Simulation summary

Crystal & Symmetry & Functional & Density [g/cm³] & Energy above competing phases [meV/atom] & Cohesive energy [eV/atom] \\
\hline
CaHg$_{2}$Cl$_{6}$ & C2/m, no. 12 & r2SCAN+rVV10 & 4.40 & 19 & 2.77 \\